Simulation summary

* monoclinic Ga6PAs2Sb3 (#6): DFT (PBE) lattice constant a 5.920 Å, lattice constant b 4.204 Å, lattice constant c 12.64 Å
* orthorhombic ordered AgGaTe0.5Se1.5 (#42), Mg substitutional on Ga (Mg_Ga), 1 in 8: PET-OMat-S (machine-learned potential) substitution energy -0.92 eV
* vaesite (nickel disulfide), (001) surface plane, 5.5 Å film: DFT (r2SCAN) (remark: doubtful: it includes the strain energy of another functional's geometry) surface energy 0.18 J/m²
* monoclinic scandium(III) sulfide (Sc2S3) (#12), (010) surface plane, 21.9 Å film: vdW-DF-cx (remark: doubtful: it includes the strain energy of another functional's geometry) surface energy 0.76 J/m²